Simulation summary

We ran HSE06 on r²SCAN geometries on a Zn atom (neighbours O at 1.91, 1.93, 2.00 and 2.02 Å; nearest metal Ga at 2.75 Å; 4.55 Å from the defect) at an O vacancy (charge +1; the missing O was bonded to 2 In and 1 Ga; nearest metals Ga at 1.8 Å, In at 2.1 Å, Zn at 3.3 Å, In at 3.5 Å and In at 3.7 Å) in low-density a-InGaZnO$_4$ (ρ = 4.75 g/cm³) (remark: a learned potential made the glass; this form is never the stable one in HSE06) and found that its net s spin on the atom (in its PAW sphere) is 0.004 electrons, its net p spin on the atom (in its PAW sphere) is 0.004 electrons and its net d spin on the atom (in its PAW sphere) is 0.003 electrons.
We ran r2SCAN on a Ga atom (neighbours O at 1.86, 1.88 and 1.94 Å; nearest metal Zn at 2.77 Å; 3.88 Å from the defect) with the most spin in its sphere at an O vacancy holding one H (charge 0; as H on metal; the missing O was bonded to 1 Ga and 3 Zn; nearest metals Zn at 2.0 Å, Zn at 2.0 Å, Ga at 2.0 Å, Zn at 2.1 Å and Zn at 3.6 Å) in amorphous oxide of Ga and Zn in the atomic ratio 1:1 (remark: a learned potential made the glass; this form is never the stable one in HSE06) and found that its net s spin on the atom (in its PAW sphere) is 0.100 electrons, its net p spin on the atom (in its PAW sphere) is 0.090 electrons and its net d spin on the atom (in its PAW sphere) is 0.015 electrons.
When a Ga atom (neighbours O at 1.80, 1.81 and 1.83 Å; nearest metal In at 2.79 Å; 1.89 Å from the defect) with the most spin in its sphere at an O vacancy (charge +1; the missing O was bonded to 1 In, 1 Ga and 1 Zn; nearest metals Ga at 1.9 Å, In at 2.1 Å, Zn at 2.1 Å, Zn at 3.4 Å and Ga at 3.5 Å) in a-InGaZnO (In:Ga:Zn = 1:2:1) is calculated with LAK on r²SCAN geometries (remark: a learned potential made the glass; this form is never the stable one in HSE06), the net s spin on the atom (in its PAW sphere) is 0.045 electrons, the net p spin on the atom (in its PAW sphere) is 0.065 electrons and the net d spin on the atom (in its PAW sphere) is 0.012 electrons.
We ran HSE06 on r²SCAN geometries on an O atom (neighbours Ga at 1.93 Å (which has 5 O), Ga at 1.97 Å (4 O), Ga at 1.99 Å (5 O); 2.79 Å from the defect) at an O vacancy (charge +1; the missing O was bonded to 3 Ga; nearest metals Ga at 1.7 Å, Ga at 1.9 Å, Ga at 2.5 Å, Ga at 3.0 Å and Ga at 3.5 Å) in Ga$_2$O$_3$ (amorphous) (remark: a learned potential made the glass; this form is never the stable one in HSE06) and found that its net s spin on the atom (in its PAW sphere) is 0.006 electrons and its net p spin on the atom (in its PAW sphere) is 0.051 electrons.
We ran r2SCAN on an O atom (neighbours Ga at 1.82 Å (which has 3 O), Zn at 1.96 Å (4 O), Zn at 2.15 Å (4 O), Zn at 2.26 Å (4 O); 2.37 Å from the defect) at an O vacancy (charge +1; the missing O was bonded to 2 Ga and 1 Zn; nearest metals Ga at 1.7 Å, Ga at 1.8 Å, Zn at 2.2 Å, Zn at 3.0 Å and Ga at 3.0 Å) in amorphous oxide of Ga and Zn in the atomic ratio 2:1 (remark: a learned potential made the glass; this form is never the stable one in HSE06) and found that its net s spin on the atom (in its PAW sphere) is 0.004 electrons and its net p spin on the atom (in its PAW sphere) is 0.052 electrons.
We ran HSE06 on r²SCAN geometries on an O atom (neighbours In at 2.17 Å (which has 5 O), In at 2.18 Å (6 O), In at 2.22 Å (5 O), In at 2.29 Å (6 O); 3.82 Å from the defect) at an O vacancy holding one H (charge 0; as H on metal; the missing O was bonded to 2 In and 1 Ga; nearest metals In at 1.9 Å, In at 2.0 Å, Ga at 2.7 Å, In at 3.4 Å and In at 3.6 Å) in amorphous In-Ga oxide (In:Ga = 2:1) (remark: a learned potential made the glass; it may ionize in a larger cell; this form is never the stable one in HSE06) and found that its net s spin on the atom (in its PAW sphere) is 0.007 electrons and its net p spin on the atom (in its PAW sphere) is 0.060 electrons.
When an In atom (neighbours O at 2.14, 2.15, 2.16, 2.18, 2.18 and 2.24 Å; nearest metal Ga at 3.04 Å; 4.72 Å from the defect) at an O vacancy (charge +1; the missing O was bonded to 2 In and 1 Ga; nearest metals Ga at 1.7 Å, In at 1.9 Å, In at 2.7 Å, Ga at 3.1 Å and Ga at 3.2 Å) in amorphous oxide of In and Ga in the atomic ratio 1:1 is calculated with HSE06 on r²SCAN geometries (remark: a learned potential made the glass; this form is never the stable one in HSE06), the net s spin on the atom (in its PAW sphere) is 0.002 electrons, the net p spin on the atom (in its PAW sphere) is 0.002 electrons and the net d spin on the atom (in its PAW sphere) is 0.001 electrons.
When a Ga atom (neighbours O at 1.81, 1.85, 1.90 and 2.00 Å; nearest metal Ga at 2.98 Å; 2.03 Å from the defect) at an O vacancy (charge +1; the missing O was bonded to 1 In and 2 Ga; nearest metals Ga at 1.8 Å, Ga at 2.0 Å, In at 2.1 Å, Ga at 3.6 Å and Ga at 3.6 Å) in amorphous oxide of In and Ga in the atomic ratio 1:5 is calculated with LAK on r²SCAN geometries (remark: a learned potential made the glass; this form is never the stable one in HSE06), the net s spin on the atom (in its PAW sphere) is 0.002 electrons, the net p spin on the atom (in its PAW sphere) is 0.005 electrons and the net d spin on the atom (in its PAW sphere) is 0.005 electrons.
When a Ga atom (neighbours O at 1.82, 1.87 and 1.88 Å; nearest metal Zn at 2.85 Å; 1.79 Å from the defect) with the most spin in its sphere at an O vacancy (charge +1; the missing O was bonded to 1 Ga and 2 Zn; nearest metals Zn at 1.4 Å, Ga at 1.8 Å, Zn at 3.0 Å, Zn at 3.3 Å and Ga at 3.4 Å) in amorphous oxide of Ga and Zn in the atomic ratio 1:2 is calculated with LAK on r²SCAN geometries (remark: a learned potential made the glass; this form is never the stable one in HSE06), the net s spin on the atom (in its PAW sphere) is 0.104 electrons, the net p spin on the atom (in its PAW sphere) is 0.111 electrons and the net d spin on the atom (in its PAW sphere) is 0.003 electrons.
When an H atom (neighbours Zn at 1.66 Å (which has 3 O), Ga at 1.69 Å (3 O); nearest O at 2.58 and 2.79 Å) at an O vacancy holding one H (charge 0; as H on metal; the missing O was bonded to 2 Ga and 1 Zn; nearest metals Ga at 1.7 Å, Ga at 1.8 Å, Zn at 2.0 Å, Ga at 3.5 Å and Zn at 3.6 Å) in amorphous In-Ga-Zn oxide (In:Ga:Zn = 1:3:2) is calculated with r2SCAN (remark: a learned potential made the glass; this form is never the stable one in HSE06), the net s spin on the atom (in its PAW sphere) is 0.051 electrons.
When a Ga atom (neighbours O at 1.85, 1.91 and 1.92 Å; nearest metal Zn at 2.86 Å; 1.63 Å from the defect) with the most spin in its sphere at an O vacancy (charge +1; the missing O was bonded to 3 Ga; nearest metals Ga at 1.6 Å, Ga at 2.7 Å, Ga at 2.8 Å, Ga at 3.1 Å and Ga at 3.4 Å) in amorphous oxide of Ga and Zn in the atomic ratio 5:1 is calculated with r2SCAN (remark: a learned potential made the glass; this form is never the stable one in HSE06), the net s spin on the atom (in its PAW sphere) is 0.201 electrons, the net p spin on the atom (in its PAW sphere) is 0.137 electrons and the net d spin on the atom (in its PAW sphere) is -0.003 electrons.
We ran LAK on r²SCAN geometries on an O atom (neighbours Ga at 1.83 Å (which has 4 O), Zn at 1.93 Å (4 O), Zn at 2.01 Å (5 O), Ga at 2.28 Å (5 O); 2.53 Å from the defect) at interstitial H (charge 0; as H on metal; nearest metals Zn at 1.8 Å, Zn at 1.8 Å, Ga at 2.9 Å, Ga at 2.9 Å and Zn at 3.2 Å) in a-InGaZnO (In:Ga:Zn = 1:3:6) (remark: a learned potential made the glass; the structure isn't a minimum in HSE06; this form is never the stable one in HSE06) and found that its net s spin on the atom (in its PAW sphere) is 0.004 electrons and its net p spin on the atom (in its PAW sphere) is 0.081 electrons.